When NaAuIn₃Pb [Cmcm] is calculated with r2SCAN meta-GGA, the bulk modulus is 46 GPa.

When NiZr₂N₂Se₂ [R3̄m] is calculated with r2SCAN meta-GGA, the bulk modulus is 136 GPa.

When RuZn₆ [Fm3̄m] is calculated with r2SCAN meta-GGA, the bulk modulus is 121 GPa.

When Ag₂SnSe₂S [Cmc2₁] is calculated with r²SCAN+rVV10, the bulk modulus is 48 GPa.

When Tm₂OS₂ [P2₁/c] is calculated with r²SCAN+rVV10, the bulk modulus is 108 GPa.

When SrSnAs₂ [R3̄m] is calculated with r²SCAN+rVV10, the bulk modulus is 60 GPa.

When GeNb2Mo2S8 [Cmce] is calculated with r²SCAN+rVV10, the bulk modulus is 70 GPa.

When ZrPdHg [Pnma] is calculated with r2SCAN meta-GGA, the bulk modulus is 133 GPa.

We ran r²SCAN+rVV10 on Ag₂TiS₃ [P3] and found that its bulk modulus is 79 GPa.

When C1b MnCoSb is calculated with r2SCAN meta-GGA, the bulk modulus is 103 GPa.

When V2C [P-31m] is calculated with r2SCAN meta-GGA, the bulk modulus is 263 GPa.

When ScNi₃ [R3̄m] is calculated with r2SCAN meta-GGA, the bulk modulus is 168 GPa.

When Ni5Ta3O12 [R3c] is calculated with r2SCAN meta-GGA, the bulk modulus is 183 GPa.

When Rb₂TiO₃ [P1̄] is calculated with r2SCAN meta-GGA, the bulk modulus is 31 GPa.

When Sc₄SiN₃ [P6₃/mmc] is calculated with r²SCAN+rVV10, the bulk modulus is 168 GPa.

When Ca₂NiSi₃ [Fmmm] is calculated with r2SCAN meta-GGA, the bulk modulus is 77 GPa.